DFT results

crystal & system & functional & remark & average cation charge from Bader analysis in cation layer 1 [e] & average cation charge from Bader analysis in cation layer 2 [e] & average cation charge from Bader analysis in cation layer 3 [e] & average cation charge from Bader analysis in cation layer 4 [e] & average cation charge from Bader analysis in cation layer 5 [e] & average cation charge from Bader analysis in cation layer 6 [e] \\
\hline
a shorted capacitor of polar (Pca21) Hf0.5Zr0.5O2 (111) between Pt(111) electrodes & 6 cation planes thick, ordered alloy, fcc Pt strained to fit the film, abrupt single-domain model, polarization counted from cubic fluorite, with 1/2 H added for each outermost cation at its top interface, polarized away from the top interface, planes counted from the interface that the polarization points away from & r2SCAN+rVV10 & not checked against measurements & 2.63 & 2.67 & 2.67 & 2.67 & 2.67 & 2.57 \\